Simulation summary

We ran an optimally tuned hybrid (PBE-based) on monoclinic KBi$_{5}$S$_{8}$ [No. 8] and found that its tuned amount of Fock exchange in the short range is 19.8 % and its spread of the Wannier function used for tuning is 3.24 Å². We ran an optimally tuned hybrid (PBE-based) on monoclinic Lu$_{2}$Si$_{2}$O$_{7}$ [No. 12] and found that its tuned amount of Fock exchange in the short range is 33.5 % and its spread of the Wannier function used for tuning is 0.93 Å². When tetragonal AgIn$_{5}$Te$_{8}$ [No. 111] is calculated with an optimally tuned hybrid (PBE-based), the tuned amount of Fock exchange in the short range is 31.0 % and the spread of the Wannier function used for tuning is 3.47 Å². We ran an optimally tuned hybrid (PBE-based) on rhombohedral Mg$_{4}$GeSi [No. 166] and found that its tuned amount of Fock exchange in the short range is 21.0 % and its spread of the Wannier function used for tuning is 4.52 Å².